CaPdAgSi2 (space group I-4m2), (100) surface, 8.4 Å film
functional: GGA-PBEsol
γ_surf: 1.20 J/m^2

Ca2LaCu4Si4 (space group Immm), neutral Cu vacancy (3-fold site), 33-atom cell
functional: r²SCAN+SOC
near-Fermi-level density of states (DOS, window half-width ≈ 0.4 eV): 0.419 states/eV per atom

Pt5TlP (space group P4/mmm), neutral N in an interstitial position (N(i)), 28-atom cell, chemical potentials of the pure elements
functional: r²SCAN+rVV10
remark: doubtful: it includes the strain energy of another functional's geometry
formation energy: 2.56 eV

Ti2MnFePt2Al2 (space group P-4m2), Ru-on-Fe substitution (Ru(Fe)), sublattice concentration 1/4
functional: GGA-PBEsol
lattice constant a: 4.245 Å
cell length c: 6.013 Å
mean distance between the dopant and its 8 nearest neighbours: 2.630 Å
ΔV_atom/V_atom: 0.750 %

Cd4S3Te (space group Cm)
functional: LAK
remark: doubtful
hole conductivity effective mass (directional harmonic mean): 0.390 m_0

Ruddlesden–Popper Sr3V2O7 (space group I4/mmm), Br substituting for O (site 2 of 3), 1 in 28
functional: HSE06
remark: doubtful: the cells may be in different spin or electronic states, so their differences needn't come from the stated change
energy of substitution: -2.67 eV

TaIrSi (space group Pnma), neutral Ir monovacancy (V(Ir)), 24-atom cell, chemical potentials of the pure elements
functional: GGA-PBEsol
formation energy: 2.82 eV

LaTiPt2Zn (space group I-4m2), (100)-oriented surface, d_slab = 8.1 Å
functional: r²SCAN
⟨dNN⟩: 2.629 Å
film thickness (nucleus to nucleus): 6.114 Å
shortest nearest-neighbor distance: 2.480 Å

Mn3Fe4Co2Ni (space group Pmmm)
functional: MEAM (force field)
lowest Γ-point phonon frequency excluding acoustic modes (imaginary reported as negative): 51.87 1/cm

Cs2PdHgBr6 (space group I4/mmm), Cl-on-Br substitution (Cl(Br)) (next to 1 Pd), sublattice concentration 1/24
functional: SCAN+rVV10
remark: doubtful: it includes the strain energy of another functional's geometry
energy of substitution: -0.23 eV

KInIBr2 (space group P1)
functional: PET-OMAD-S+D3(BJ) (machine-learned potential)
formation enthalpy: -1.30 eV per atom

NpAsTe (space group P4/nmm), (100) surface, 6.1 Å film
functional: GGA-PBEsol
γ_surf: 1.12 J/m^2